Relaxed structures from a DFT study of the reaction O-SnI3* + H2O → O-SnI2(OH)* + HI (co-reactant's ligand exchange; following O-H* + SnI4 → O-SnI3* + HI; the grafted Sn is bonded to one O and one OH of the surface) on hydroxylated rutile SnO2(110), with 4.7 terminal OH and 4.7 bridging OH per nm²

They can include metastable forms, forms that only their symmetry keeps from distorting, and reference structures, such as a clean host or a free molecule. Many lattices were held, and may come from another functional. Learned potentials proposed many of the starting structures, and made any amorphous part.

A slab (23 H, 3 I, 108 O and 49 Sn atoms), relaxed in r2SCAN+rVV10 with the first 90 atoms held:
183
Lattice="11.7086 0 0 4.0184 10.9974 0 0 0 30" pbc="T T F"
H 0.828 0.143 6.003
H 3.453 1.976 6.006
H 6.062 3.806 6
H 8.692 5.643 6.003
H 11.317 7.475 6.007
H 13.927 9.304 6.001
O 2.922 1.295 6.444
O 5.537 3.125 6.444
O 8.164 4.962 6.444
O 10.786 6.794 6.445
O 13.402 8.622 6.445
O 4.319 10.459 6.444
H 6.565 1.755 6.693
H 9.187 3.588 6.692
H 11.807 5.422 6.694
H 2.718 7.256 6.695
H 5.341 9.089 6.694
H 7.963 10.921 6.693
O 7.095 1.01 7.107
O 9.716 2.843 7.107
O 12.337 4.676 7.109
O 3.249 6.51 7.108
O 5.871 8.343 7.108
O 8.492 10.176 7.108
O 9.669 0.12 8.24
O 12.29 1.953 8.241
O 3.202 3.786 8.242
O 5.824 5.619 8.24
O 8.445 7.452 8.241
O 11.066 9.284 8.242
Sn 2.659 1.777 8.392
Sn 5.279 3.61 8.392
Sn 7.901 5.443 8.391
Sn 10.522 7.275 8.392
Sn 13.143 9.109 8.392
Sn 4.056 10.942 8.392
Sn 8.5 1.793 8.464
Sn 11.122 3.626 8.466
Sn 2.034 5.459 8.466
Sn 4.655 7.292 8.465
Sn 7.277 9.125 8.466
Sn 9.898 10.958 8.466
O 4.719 1.633 8.638
O 7.339 3.466 8.635
O 9.961 5.299 8.638
O 12.582 7.132 8.639
O 3.494 8.965 8.635
O 6.116 10.798 8.637
O 7.262 0.776 9.745
O 9.883 2.609 9.745
O 12.504 4.442 9.746
O 3.417 6.274 9.745
O 6.038 8.107 9.745
O 8.659 9.94 9.746
O 11.658 0.071 10.449
O 2.571 1.904 10.45
O 5.192 3.738 10.449
O 7.813 5.571 10.449
O 10.434 7.403 10.45
O 13.055 9.236 10.45
Sn 1.314 0.911 11.747
O 5.114 1.058 11.712
Sn 3.936 2.744 11.747
O 7.735 2.891 11.712
Sn 6.556 4.577 11.747
O 10.356 4.724 11.713
Sn 9.178 6.41 11.747
O 12.977 6.557 11.713
Sn 11.799 8.243 11.747
O 3.89 8.39 11.713
Sn 14.42 10.076 11.748
O 6.511 10.223 11.714
Sn 7.173 0.905 11.802
Sn 9.794 2.737 11.802
Sn 12.415 4.57 11.802
Sn 3.328 6.403 11.802
Sn 5.949 8.236 11.802
Sn 8.57 10.069 11.803
O 9.226 0.759 11.857
O 11.847 2.592 11.857
O 2.76 4.425 11.857
O 5.381 6.258 11.858
O 8.002 8.091 11.858
O 10.623 9.924 11.857
O 2.657 1.782 13.054
O 5.278 3.615 13.054
O 7.899 5.448 13.054
O 10.52 7.281 13.055
O 13.141 9.114 13.055
O 4.054 10.947 13.054
O 5.895 8.314 13.85
O 7.12 0.981 13.854
O 9.738 2.816 13.853
O 12.361 4.647 13.853
O 3.271 6.478 13.853
O 8.52 10.149 13.853
O 9.643 0.171 15.047
O 12.257 1.999 15.044
O 5.795 5.672 15.04
O 8.412 7.5 15.039
Sn 11.694 0.024 15.111
Sn 2.602 1.857 15.109
Sn 5.227 3.692 15.104
O 3.172 3.836 15.053
Sn 7.847 5.522 15.109
Sn 10.466 7.356 15.104
Sn 13.091 9.191 15.105
O 11.036 9.335 15.052
Sn 5.842 0.021 15.172
O 4.662 1.705 15.204
Sn 8.464 1.851 15.166
O 7.286 3.538 15.204
Sn 11.083 3.682 15.166
O 9.905 5.369 15.204
Sn 13.703 5.517 15.167
O 12.526 7.202 15.203
Sn 4.618 7.35 15.157
O 3.443 9.034 15.2
Sn 7.24 9.181 15.153
O 6.061 10.864 15.204
O 7.212 0.858 16.467
O 9.833 2.68 16.469
O 12.455 4.509 16.462
O 3.372 6.357 16.465
O 5.984 8.192 16.463
O 8.598 10.009 16.465
O 11.613 0.142 17.185
O 2.501 1.97 17.171
O 5.136 3.844 17.163
O 7.743 5.669 17.175
O 10.355 7.496 17.162
O 13.018 9.321 17.162
O 5.051 1.128 18.232
O 12.915 6.622 18.237
O 7.684 2.971 18.285
O 10.297 4.796 18.255
O 3.848 8.465 18.314
O 6.462 10.285 18.346
Sn 3.899 2.804 18.43
Sn 11.761 8.298 18.43
Sn 1.267 0.961 18.486
Sn 7.11 0.995 18.532
Sn 9.74 2.82 18.535
Sn 6.517 4.639 18.467
Sn 12.357 4.651 18.522
Sn 3.266 6.481 18.521
Sn 9.137 6.466 18.46
Sn 5.885 8.329 18.514
Sn 8.532 10.145 18.522
Sn 14.378 10.145 18.472
O 9.183 0.817 18.688
O 11.819 2.643 18.685
O 2.727 4.477 18.671
O 5.354 6.327 18.724
O 7.953 8.14 18.722
O 10.604 9.975 18.65
O 2.69 1.775 19.803
O 5.297 3.579 19.804
O 7.924 5.419 19.829
O 10.548 7.253 19.805
O 13.163 9.049 19.792
O 4.079 10.886 19.837
H 5.831 2.815 20.212
H 8.455 4.671 20.249
H 11.085 6.503 20.218
H 13.681 8.272 20.192
H 3.219 1.061 20.258
O 6.767 1.472 20.47
O 9.535 3.364 20.476
O 12.088 5.154 20.469
O 2.943 6.978 20.455
O 8.392 10.686 20.466
O 5.653 8.697 20.591
H 6.171 0.801 20.846
H 11.534 4.483 20.9
H 2.423 6.301 20.916
H 9.223 2.631 21.029
H 8.025 10 21.038
H 5.602 7.86 21.087
Sn 4.376 10.061 21.739
I 9.646 0.143 22.483
I 2.149 0.66 22.96
I 4.293 7.923 23.493

A slab (23 H, 3 I, 108 O and 49 Sn atoms), relaxed in r2SCAN+rVV10 with the first 90 atoms held:
183
Lattice="11.7086 0 0 4.0184 10.9974 0 0 0 30" pbc="T T F"
H 0.828 0.143 6.003
H 3.453 1.976 6.006
H 6.062 3.806 6
H 8.692 5.643 6.003
H 11.317 7.475 6.007
H 13.927 9.304 6.001
O 2.922 1.295 6.444
O 5.537 3.125 6.444
O 8.164 4.962 6.444
O 10.786 6.794 6.445
O 13.402 8.622 6.445
O 4.319 10.459 6.444
H 6.565 1.755 6.693
H 9.187 3.588 6.692
H 11.807 5.422 6.694
H 2.718 7.256 6.695
H 5.341 9.089 6.694
H 7.963 10.921 6.693
O 7.095 1.01 7.107
O 9.716 2.843 7.107
O 12.337 4.676 7.109
O 3.249 6.51 7.108
O 5.871 8.343 7.108
O 8.492 10.176 7.108
O 9.669 0.12 8.24
O 12.29 1.953 8.241
O 3.202 3.786 8.242
O 5.824 5.618 8.24
O 8.445 7.452 8.241
O 11.066 9.284 8.242
Sn 2.659 1.777 8.392
Sn 5.279 3.61 8.392
Sn 7.901 5.443 8.391
Sn 10.522 7.275 8.392
Sn 13.143 9.109 8.392
Sn 4.056 10.942 8.392
Sn 8.5 1.793 8.464
Sn 11.122 3.626 8.466
Sn 2.034 5.459 8.466
Sn 4.655 7.292 8.465
Sn 7.277 9.125 8.466
Sn 9.898 10.958 8.466
O 4.719 1.633 8.638
O 7.339 3.466 8.635
O 9.961 5.299 8.638
O 12.582 7.132 8.638
O 3.494 8.965 8.635
O 6.116 10.798 8.637
O 7.262 0.776 9.745
O 9.883 2.609 9.745
O 12.504 4.442 9.746
O 3.417 6.274 9.746
O 6.038 8.107 9.745
O 8.659 9.94 9.746
O 11.658 0.071 10.449
O 2.571 1.904 10.45
O 5.192 3.738 10.449
O 7.813 5.57 10.449
O 10.434 7.403 10.45
O 13.056 9.236 10.45
Sn 1.314 0.911 11.747
O 5.114 1.058 11.712
Sn 3.936 2.744 11.747
O 7.735 2.891 11.712
Sn 6.556 4.577 11.747
O 10.356 4.724 11.713
Sn 9.178 6.41 11.747
O 12.977 6.557 11.713
Sn 11.799 8.243 11.747
O 3.89 8.39 11.713
Sn 14.42 10.076 11.748
O 6.511 10.223 11.714
Sn 7.173 0.904 11.802
Sn 9.794 2.737 11.802
Sn 12.415 4.57 11.802
Sn 3.328 6.403 11.802
Sn 5.949 8.236 11.802
Sn 8.57 10.069 11.802
O 9.226 0.759 11.857
O 11.847 2.592 11.857
O 2.76 4.425 11.858
O 5.381 6.258 11.858
O 8.002 8.091 11.858
O 10.623 9.924 11.857
O 2.657 1.782 13.054
O 5.278 3.615 13.054
O 7.899 5.448 13.054
O 10.52 7.28 13.054
O 13.141 9.114 13.054
O 4.054 10.947 13.054
O 7.126 0.972 13.854
O 9.747 2.803 13.855
O 12.371 4.638 13.855
O 3.278 6.472 13.856
O 5.899 8.306 13.852
O 8.522 10.139 13.854
O 5.798 5.657 15.047
O 8.422 7.493 15.049
Sn 11.698 0.014 15.11
O 9.645 0.157 15.057
Sn 2.613 1.848 15.105
O 12.268 1.991 15.059
Sn 5.234 3.678 15.106
O 3.181 3.828 15.053
Sn 7.853 5.513 15.103
Sn 10.476 7.345 15.106
Sn 13.096 9.177 15.107
O 11.043 9.323 15.052
Sn 5.849 0.007 15.166
O 4.671 1.693 15.196
Sn 8.468 1.839 15.171
O 7.291 3.525 15.196
Sn 11.092 3.675 15.167
O 9.913 5.359 15.198
Sn 13.714 5.508 15.174
O 12.535 7.192 15.194
Sn 4.624 7.337 15.162
O 3.448 9.025 15.206
Sn 7.246 9.172 15.163
O 6.067 10.858 15.202
O 7.209 0.837 16.471
O 9.843 2.669 16.464
O 12.462 4.513 16.469
O 3.369 6.363 16.482
O 5.988 8.174 16.462
O 8.607 10.012 16.469
O 11.613 0.125 17.18
O 2.538 1.969 17.168
O 5.141 3.802 17.168
O 7.763 5.638 17.158
O 10.399 7.467 17.167
O 13.019 9.282 17.174
O 5.063 1.103 18.306
O 7.691 2.936 18.254
O 10.316 4.769 18.268
O 12.942 6.613 18.293
O 6.443 10.264 18.288
Sn 1.291 0.959 18.443
Sn 6.536 4.607 18.446
Sn 9.16 6.435 18.441
O 3.881 8.46 18.381
Sn 7.123 0.966 18.543
Sn 3.913 2.786 18.464
Sn 9.752 2.79 18.527
Sn 12.373 4.637 18.535
Sn 5.928 8.287 18.52
Sn 11.77 8.279 18.466
Sn 8.52 10.122 18.531
Sn 14.383 10.112 18.459
Sn 3.291 6.465 18.552
O 7.997 8.111 18.646
O 9.192 0.783 18.659
O 11.834 2.636 18.662
O 2.743 4.458 18.692
O 5.368 6.289 18.682
O 10.599 9.954 18.7
O 11.691 0.036 19.791
O 2.685 1.734 19.817
O 5.319 3.569 19.816
O 7.944 5.381 19.789
O 10.547 7.231 19.816
O 13.18 9.064 19.827
H 3.205 0.982 20.229
H 5.855 2.828 20.244
H 8.475 4.638 20.217
H 11.075 6.487 20.245
H 13.712 8.318 20.245
O 6.921 1.519 20.484
O 9.474 3.272 20.475
O 12.099 5.127 20.484
O 3.038 6.953 20.503
O 8.153 10.517 20.464
O 5.924 8.598 20.565
H 4.327 10.64 20.625
H 8.895 2.61 20.887
H 11.585 4.443 20.938
H 2.523 6.272 20.96
H 5.34 7.965 21.014
H 6.517 0.848 21.059
Sn 7.48 9.499 22.012
I 7.866 6.965 22.859
I 5.271 10.731 23.054
I 9.449 10.721 23.541

A slab (23 H, 3 I, 108 O and 49 Sn atoms), relaxed in r2SCAN+rVV10 with the first 90 atoms held:
183
Lattice="11.7086 0 0 4.0184 10.9974 0 0 0 30" pbc="T T F"
H 0.828 0.143 6.003
H 3.453 1.976 6.006
H 6.062 3.806 6
H 8.692 5.643 6.003
H 11.317 7.475 6.007
H 13.927 9.304 6.001
O 2.922 1.295 6.444
O 5.537 3.125 6.444
O 8.164 4.962 6.444
O 10.786 6.794 6.445
O 13.402 8.622 6.445
O 4.319 10.459 6.444
H 6.565 1.755 6.693
H 9.187 3.588 6.692
H 11.807 5.422 6.694
H 2.718 7.256 6.695
H 5.341 9.089 6.694
H 7.963 10.921 6.693
O 7.095 1.01 7.107
O 9.716 2.843 7.107
O 12.337 4.676 7.109
O 3.249 6.51 7.108
O 5.871 8.343 7.108
O 8.492 10.176 7.108
O 9.669 0.12 8.24
O 12.29 1.953 8.241
O 3.202 3.786 8.242
O 5.824 5.619 8.24
O 8.445 7.452 8.241
O 11.066 9.284 8.242
Sn 2.659 1.777 8.392
Sn 5.279 3.61 8.392
Sn 7.901 5.443 8.391
Sn 10.522 7.275 8.392
Sn 13.143 9.109 8.392
Sn 4.056 10.942 8.392
Sn 8.5 1.793 8.464
Sn 11.122 3.626 8.466
Sn 2.034 5.459 8.466
Sn 4.655 7.292 8.465
Sn 7.277 9.125 8.466
Sn 9.898 10.958 8.466
O 4.719 1.633 8.638
O 7.339 3.466 8.635
O 9.961 5.299 8.638
O 12.582 7.132 8.639
O 3.494 8.965 8.635
O 6.116 10.798 8.637
O 7.262 0.776 9.745
O 9.883 2.609 9.745
O 12.504 4.442 9.746
O 3.417 6.274 9.745
O 6.038 8.107 9.745
O 8.659 9.94 9.746
O 11.658 0.071 10.449
O 2.571 1.904 10.45
O 5.192 3.738 10.449
O 7.813 5.571 10.449
O 10.434 7.403 10.45
O 13.055 9.236 10.45
Sn 1.314 0.911 11.747
O 5.114 1.058 11.712
Sn 3.936 2.744 11.747
O 7.735 2.891 11.712
Sn 6.556 4.577 11.747
O 10.356 4.724 11.713
Sn 9.178 6.41 11.747
O 12.977 6.557 11.713
Sn 11.799 8.243 11.747
O 3.89 8.39 11.713
Sn 14.42 10.076 11.748
O 6.511 10.223 11.714
Sn 7.173 0.905 11.802
Sn 9.794 2.737 11.802
Sn 12.415 4.57 11.802
Sn 3.328 6.403 11.802
Sn 5.949 8.236 11.802
Sn 8.57 10.069 11.803
O 9.226 0.759 11.857
O 11.847 2.592 11.857
O 2.76 4.425 11.857
O 5.381 6.258 11.858
O 8.002 8.091 11.858
O 10.623 9.924 11.857
O 2.657 1.782 13.054
O 5.278 3.615 13.054
O 7.899 5.448 13.054
O 10.52 7.281 13.055
O 13.141 9.114 13.055
O 4.054 10.947 13.054
O 7.12 0.979 13.854
O 9.744 2.813 13.856
O 12.359 4.646 13.856
O 3.272 6.48 13.851
O 5.897 8.314 13.853
O 8.518 10.145 13.855
O 12.263 2.004 15.048
O 3.171 3.832 15.042
O 5.795 5.669 15.044
O 8.417 7.499 15.048
Sn 11.693 0.025 15.105
O 9.641 0.167 15.052
Sn 2.607 1.853 15.107
Sn 5.225 3.689 15.103
Sn 7.848 5.522 15.107
Sn 10.47 7.352 15.108
Sn 13.089 9.188 15.107
O 11.036 9.329 15.051
Sn 5.841 0.015 15.171
O 4.664 1.701 15.201
Sn 8.465 1.851 15.166
O 7.285 3.535 15.203
Sn 11.087 3.683 15.174
O 9.907 5.366 15.202
Sn 13.705 5.512 15.161
O 12.53 7.2 15.21
Sn 4.618 7.349 15.159
O 3.44 9.034 15.202
Sn 7.242 9.18 15.167
O 6.062 10.865 15.204
O 7.214 0.847 16.463
O 9.835 2.685 16.471
O 12.451 4.534 16.482
O 3.365 6.345 16.458
O 5.984 8.181 16.467
O 8.604 10.009 16.473
O 11.609 0.156 17.167
O 2.508 1.991 17.17
O 5.129 3.825 17.158
O 7.761 5.655 17.169
O 10.384 7.471 17.174
O 12.995 9.314 17.172
O 5.057 1.121 18.249
O 7.686 2.954 18.261
O 10.308 4.796 18.293
O 3.814 8.45 18.254
O 6.453 10.287 18.297
Sn 6.526 4.62 18.444
O 12.952 6.64 18.351
Sn 14.382 10.14 18.443
Sn 1.278 0.97 18.463
Sn 7.116 0.98 18.524
Sn 3.902 2.795 18.45
Sn 9.74 2.819 18.537
Sn 3.291 6.477 18.511
Sn 9.137 6.466 18.468
Sn 5.886 8.312 18.525
Sn 11.755 8.301 18.457
Sn 8.512 10.147 18.543
Sn 12.366 4.651 18.55
O 9.194 0.811 18.678
O 11.819 2.643 18.697
O 2.739 4.481 18.695
O 5.356 6.296 18.682
O 7.965 8.139 18.704
O 10.59 9.969 18.674
O 2.687 1.75 19.816
O 5.32 3.558 19.787
O 7.914 5.414 19.816
O 10.549 7.251 19.822
O 13.129 9.144 19.817
O 4.07 10.916 19.81
H 3.22 1.009 20.245
H 5.854 2.809 20.211
H 8.444 4.67 20.244
H 11.081 6.508 20.246
H 4.58 10.159 20.23
H 13.619 8.485 20.356
O 5.495 8.716 20.448
O 6.833 1.469 20.471
O 9.46 3.312 20.482
O 12.126 5.151 20.499
O 3.171 6.927 20.544
O 8.314 10.7 20.482
H 6.261 0.803 20.886
H 8.939 2.63 20.934
H 11.629 4.468 20.972
H 2.651 6.242 21
H 7.966 10.001 21.063
Sn 4.939 7.633 21.999
I 4.795 5.057 22.829
I 7.338 8.266 23.23
I 14.783 9.155 23.222

A slab (25 H, 3 I, 109 O and 49 Sn atoms), relaxed in r2SCAN+rVV10 with the first 90 atoms held:
186
Lattice="11.7086 0 0 4.0184 10.9974 0 0 0 30" pbc="T T F"
H 0.828 0.143 6.003
H 3.453 1.976 6.006
H 6.062 3.806 6
H 8.692 5.643 6.003
H 11.317 7.475 6.007
H 13.927 9.304 6.001
O 2.922 1.295 6.444
O 5.537 3.125 6.444
O 8.164 4.962 6.444
O 10.786 6.794 6.445
O 13.402 8.622 6.445
O 4.319 10.459 6.444
H 6.565 1.755 6.693
H 9.187 3.588 6.692
H 11.807 5.422 6.694
H 2.718 7.256 6.695
H 5.341 9.089 6.694
H 7.963 10.921 6.693
O 7.095 1.01 7.107
O 9.716 2.843 7.107
O 12.337 4.676 7.109
O 3.249 6.51 7.108
O 5.871 8.343 7.108
O 8.492 10.176 7.108
O 9.669 0.12 8.24
O 12.29 1.953 8.241
O 3.202 3.786 8.242
O 5.824 5.618 8.24
O 8.445 7.452 8.241
O 11.066 9.284 8.242
Sn 2.659 1.777 8.392
Sn 5.279 3.61 8.392
Sn 7.901 5.443 8.391
Sn 10.522 7.275 8.392
Sn 13.143 9.109 8.392
Sn 4.056 10.942 8.392
Sn 8.5 1.793 8.464
Sn 11.122 3.626 8.466
Sn 2.034 5.459 8.466
Sn 4.655 7.292 8.465
Sn 7.277 9.125 8.466
Sn 9.898 10.958 8.466
O 4.719 1.633 8.638
O 7.339 3.466 8.635
O 9.961 5.299 8.638
O 12.582 7.132 8.638
O 3.494 8.965 8.635
O 6.116 10.798 8.637
O 7.262 0.776 9.745
O 9.883 2.609 9.745
O 12.504 4.442 9.746
O 3.417 6.274 9.746
O 6.038 8.107 9.745
O 8.659 9.94 9.746
O 11.658 0.071 10.449
O 2.571 1.904 10.45
O 5.192 3.738 10.449
O 7.813 5.57 10.449
O 10.434 7.403 10.45
O 13.056 9.236 10.45
Sn 1.314 0.911 11.747
O 5.114 1.058 11.712
Sn 3.936 2.744 11.747
O 7.735 2.891 11.712
Sn 6.556 4.577 11.747
O 10.356 4.724 11.713
Sn 9.178 6.41 11.747
O 12.977 6.557 11.713
Sn 11.799 8.243 11.747
O 3.89 8.39 11.713
Sn 14.42 10.076 11.748
O 6.511 10.223 11.714
Sn 7.173 0.904 11.802
Sn 9.794 2.737 11.802
Sn 12.415 4.57 11.802
Sn 3.328 6.403 11.802
Sn 5.949 8.236 11.802
Sn 8.57 10.069 11.802
O 9.226 0.759 11.857
O 11.847 2.592 11.857
O 2.76 4.425 11.858
O 5.381 6.258 11.858
O 8.002 8.091 11.858
O 10.623 9.924 11.857
O 2.657 1.782 13.054
O 5.278 3.615 13.054
O 7.899 5.448 13.054
O 10.52 7.28 13.054
O 13.141 9.114 13.054
O 4.054 10.947 13.054
O 7.12 0.973 13.854
O 9.746 2.81 13.853
O 12.366 4.645 13.855
O 3.282 6.476 13.855
O 5.901 8.305 13.858
O 8.52 10.135 13.857
O 12.266 2.001 15.048
O 3.175 3.826 15.044
Sn 11.698 0.02 15.104
O 9.643 0.162 15.053
Sn 2.61 1.848 15.107
Sn 5.228 3.681 15.101
Sn 7.853 5.515 15.104
O 5.801 5.661 15.059
Sn 10.474 7.348 15.103
O 8.42 7.492 15.058
Sn 13.095 9.181 15.109
O 11.041 9.324 15.054
Sn 5.842 0.005 15.172
O 4.668 1.693 15.197
Sn 8.467 1.843 15.161
O 7.289 3.529 15.202
Sn 11.093 3.681 15.167
O 9.912 5.362 15.198
Sn 13.713 5.509 15.164
O 12.533 7.194 15.206
Sn 4.624 7.344 15.176
O 3.444 9.029 15.202
Sn 7.241 9.174 15.176
O 6.065 10.862 15.199
O 7.218 0.84 16.462
O 9.838 2.685 16.46
O 12.453 4.532 16.48
O 3.364 6.341 16.467
O 5.986 8.185 16.482
O 8.606 10.003 16.478
O 11.619 0.151 17.162
O 2.517 1.98 17.17
O 5.131 3.8 17.156
O 7.782 5.635 17.171
O 10.396 7.462 17.17
O 13.005 9.3 17.175
O 5.068 1.111 18.267
O 7.689 2.945 18.257
O 10.315 4.788 18.291
O 3.812 8.435 18.27
O 6.462 10.275 18.301
Sn 6.526 4.603 18.419
O 12.964 6.631 18.37
Sn 14.396 10.134 18.44
Sn 1.289 0.961 18.462
Sn 7.129 0.961 18.522
Sn 3.909 2.78 18.458
Sn 9.75 2.811 18.517
Sn 12.377 4.64 18.55
Sn 3.301 6.465 18.531
Sn 9.152 6.461 18.455
Sn 11.761 8.287 18.458
O 5.376 6.283 18.629
Sn 5.881 8.307 18.558
Sn 8.514 10.136 18.553
O 9.21 0.819 18.658
O 11.822 2.636 18.696
O 2.745 4.464 18.686
O 7.969 8.119 18.725
O 10.582 9.955 18.664
O 2.693 1.74 19.818
O 5.331 3.553 19.797
O 7.958 5.372 19.827
O 10.554 7.237 19.824
O 13.093 9.198 19.754
O 4.089 10.908 19.797
H 5.868 2.797 20.201
H 8.513 4.584 20.2
H 11.089 6.491 20.242
H 4.595 10.151 20.232
H 3.223 0.998 20.251
O 6.871 1.464 20.472
O 9.43 3.317 20.468
O 12.125 5.146 20.495
O 5.484 8.694 20.481
O 8.305 10.683 20.495
O 3.298 6.759 20.582
H 13.309 9.072 20.707
H 6.309 0.803 20.908
H 8.904 2.63 20.907
H 11.655 4.455 20.985
H 2.7 6.146 21.045
H 6.884 5.947 21.063
H 7.893 10.01 21.063
O 6.009 5.932 21.518
Sn 4.71 7.69 22.037
H 6.05 5.342 22.285
I 14.469 9.585 22.772
I 6.81 8.65 23.592
I 3.695 5.724 23.768

A slab (25 H, 3 I, 109 O and 49 Sn atoms), relaxed in r2SCAN+rVV10 with the first 90 atoms held:
186
Lattice="11.7086 0 0 4.0184 10.9974 0 0 0 30" pbc="T T F"
H 0.828 0.143 6.003
H 3.453 1.976 6.006
H 6.062 3.806 6
H 8.692 5.643 6.003
H 11.317 7.475 6.007
H 13.927 9.304 6.001
O 2.922 1.295 6.444
O 5.537 3.125 6.444
O 8.164 4.962 6.444
O 10.786 6.794 6.445
O 13.402 8.622 6.445
O 4.319 10.459 6.444
H 6.565 1.755 6.693
H 9.187 3.588 6.692
H 11.807 5.422 6.694
H 2.718 7.256 6.695
H 5.341 9.089 6.694
H 7.963 10.921 6.693
O 7.095 1.01 7.107
O 9.716 2.843 7.107
O 12.337 4.676 7.109
O 3.249 6.51 7.108
O 5.871 8.343 7.108
O 8.492 10.176 7.108
O 9.669 0.12 8.24
O 12.29 1.953 8.241
O 3.202 3.786 8.242
O 5.824 5.618 8.24
O 8.445 7.452 8.241
O 11.066 9.284 8.242
Sn 2.659 1.777 8.392
Sn 5.279 3.61 8.392
Sn 7.901 5.443 8.391
Sn 10.522 7.275 8.392
Sn 13.143 9.109 8.392
Sn 4.056 10.942 8.392
Sn 8.5 1.793 8.464
Sn 11.122 3.626 8.466
Sn 2.034 5.459 8.466
Sn 4.655 7.292 8.465
Sn 7.277 9.125 8.466
Sn 9.898 10.958 8.466
O 4.719 1.633 8.638
O 7.339 3.466 8.635
O 9.961 5.299 8.638
O 12.582 7.132 8.638
O 3.494 8.965 8.635
O 6.116 10.798 8.637
O 7.262 0.776 9.745
O 9.883 2.609 9.745
O 12.504 4.442 9.746
O 3.417 6.274 9.746
O 6.038 8.107 9.745
O 8.659 9.94 9.746
O 11.658 0.071 10.449
O 2.571 1.904 10.45
O 5.192 3.738 10.449
O 7.813 5.57 10.449
O 10.434 7.403 10.45
O 13.056 9.236 10.45
Sn 1.314 0.911 11.747
O 5.114 1.058 11.712
Sn 3.936 2.744 11.747
O 7.735 2.891 11.712
Sn 6.556 4.577 11.747
O 10.356 4.724 11.713
Sn 9.178 6.41 11.747
O 12.977 6.557 11.713
Sn 11.799 8.243 11.747
O 3.89 8.39 11.713
Sn 14.42 10.076 11.748
O 6.511 10.223 11.714
Sn 7.173 0.904 11.802
Sn 9.794 2.737 11.802
Sn 12.415 4.57 11.802
Sn 3.328 6.403 11.802
Sn 5.949 8.236 11.802
Sn 8.57 10.069 11.802
O 9.226 0.759 11.857
O 11.847 2.592 11.857
O 2.76 4.425 11.858
O 5.381 6.258 11.858
O 8.002 8.091 11.858
O 10.623 9.924 11.857
O 2.657 1.782 13.054
O 5.278 3.615 13.054
O 7.899 5.448 13.054
O 10.52 7.28 13.054
O 13.141 9.114 13.054
O 4.054 10.947 13.054
O 7.119 0.973 13.854
O 9.746 2.81 13.852
O 12.366 4.645 13.855
O 3.282 6.476 13.855
O 5.901 8.304 13.859
O 8.519 10.134 13.857
O 12.266 2 15.048
O 3.175 3.826 15.043
Sn 11.698 0.02 15.104
O 9.643 0.161 15.054
Sn 2.61 1.848 15.107
Sn 5.228 3.68 15.1
Sn 7.854 5.515 15.104
O 5.801 5.661 15.06
Sn 10.474 7.347 15.104
O 8.42 7.492 15.057
Sn 13.095 9.18 15.11
O 11.041 9.324 15.053
Sn 5.842 0.005 15.172
O 4.667 1.693 15.196
Sn 8.467 1.843 15.16
O 7.289 3.529 15.202
Sn 11.093 3.681 15.166
O 9.912 5.362 15.197
Sn 13.714 5.509 15.164
O 12.533 7.194 15.206
Sn 4.625 7.344 15.176
O 3.444 9.029 15.202
Sn 7.241 9.173 15.175
O 6.065 10.861 15.199
O 7.217 0.84 16.461
O 9.838 2.685 16.458
O 12.454 4.531 16.48
O 3.364 6.341 16.468
O 5.986 8.185 16.484
O 8.605 10.003 16.478
O 11.619 0.15 17.162
O 2.517 1.979 17.17
O 5.13 3.799 17.155
O 7.782 5.636 17.171
O 10.395 7.463 17.171
O 13.005 9.299 17.176
O 5.066 1.112 18.266
O 7.688 2.945 18.257
O 10.314 4.789 18.292
O 3.812 8.436 18.272
O 6.461 10.275 18.302
Sn 6.525 4.603 18.417
O 12.963 6.632 18.371
Sn 14.396 10.135 18.441
Sn 1.289 0.961 18.462
Sn 7.128 0.961 18.52
Sn 3.908 2.781 18.458
Sn 9.75 2.811 18.515
Sn 12.377 4.641 18.549
Sn 3.3 6.466 18.533
Sn 9.152 6.462 18.457
Sn 11.76 8.288 18.46
O 5.375 6.283 18.628
Sn 5.88 8.307 18.56
Sn 8.513 10.136 18.552
O 9.21 0.819 18.657
O 11.823 2.636 18.695
O 2.745 4.465 18.686
O 7.968 8.119 18.728
O 10.58 9.956 18.664
O 2.692 1.744 19.82
O 5.332 3.554 19.798
O 7.957 5.369 19.827
O 10.554 7.236 19.825
O 13.093 9.199 19.754
O 4.088 10.909 19.797
H 5.868 2.796 20.199
H 8.512 4.582 20.199
H 11.09 6.491 20.244
H 4.595 10.151 20.232
H 3.224 1.002 20.251
O 6.865 1.458 20.47
O 9.432 3.315 20.466
O 12.129 5.142 20.495
O 5.483 8.695 20.483
O 8.303 10.684 20.493
O 3.296 6.759 20.584
H 13.303 9.085 20.711
H 6.298 0.797 20.9
H 8.913 2.624 20.907
H 11.666 4.449 20.986
H 2.697 6.146 21.045
H 6.886 5.941 21.065
H 7.888 10.012 21.06
O 6.01 5.945 21.518
Sn 4.707 7.694 22.04
H 6.009 5.308 22.248
I 14.45 9.576 22.773
I 6.79 8.684 23.595
I 3.703 5.721 23.77
